{"compound": "Pca2_1 ZrO2 (100) slab in vacuum (6 cation layers)", "system": "polar axis c, 1×2 cell, bare, doped with 1 N for O and 1 F for O per 51 Å² cell, dopants in the second cation layer", "method": "r2SCAN on r2SCAN+rVV10 geometries", "remark": "not checked against measurements; the doped film is only metastable", "solution energy of nitrogen for host + HF + NH3 → N-doped host + H2O [eV per N]": 1.797, "doping-induced shift of the dopant-side vacuum level relative to the far-side vacuum level [eV]": -0.33}